DFT results

- Ga2AsSb(110) contacted by Co: r2SCAN with HSE06 band edges (remark: this method failed a lab check: a barrier's change between two contacts on one III–V crystal; this method failed a lab check: a barrier's change between two nitrides or other such compounds on Si or Ge) Schottky barrier Φ_n 0.129 eV, Schottky barrier Φ_p 0.283 eV
- Au(111) [Fm-3m] on a BiO2(111) [C2/c] substrate, fit 2: r2SCAN+rVV10 with HSE06 band edges (remark: this method failed a lab check: a barrier's change between two metals on one substrate) Schottky barrier Φ_n 0.232 eV, Schottky barrier Φ_p 2.08 eV
- P63/mmc Nb2AlC(0001) on R-3c GaF3(0001), fit 2: r2SCAN+rVV10 with HSE06 band edges (remark: this method failed a lab check: a barrier's change between two metals on one substrate) Schottky barrier Φ_n 1.27 eV, Schottky barrier Φ_p 6.49 eV
- P-6m2 WC(10-10) on Pn-3m Cu2O(110): r2SCAN+rVV10 with HSE06 band edges (remark: this method failed a lab check: a barrier's change between two metals on one substrate) Schottky barrier Φ_n 1.17 eV, Schottky barrier Φ_p 0.785 eV
- TiN(100) [Fm-3m] on a TiCoSb(100) [F-43m] substrate: r2SCAN+rVV10 with HSE06 band edges (remark: this method failed a lab check: a barrier's change between two metals on one substrate) Schottky barrier Φ_n 0.417 eV, Schottky barrier Φ_p 0.983 eV
- P4/mmm MnIr(110) on Fd-3m C(110): r2SCAN+rVV10 with HSE06 band edges (remark: this method failed a lab check: a barrier's change between two metals on one substrate) Schottky barrier Φ_n 4.39 eV, Schottky barrier Φ_p 0.916 eV
- Ti2O3(01-12) [R-3c] on an AlN(11-20) [P6_3mc] substrate: r2SCAN+rVV10 with HSE06 band edges (remark: this method failed a lab check: a barrier's change between two metals on one substrate) Schottky barrier Φ_n 2.13 eV, Schottky barrier Φ_p 3.52 eV
- Co(0001) [P6_3/mmc] on a GaF3(0001) [R-3c] substrate: r2SCAN+rVV10 with HSE06 band edges (remark: this method failed a lab check: a barrier's change between two metals on one substrate) Schottky barrier Φ_n 2.12 eV, Schottky barrier Φ_p 5.64 eV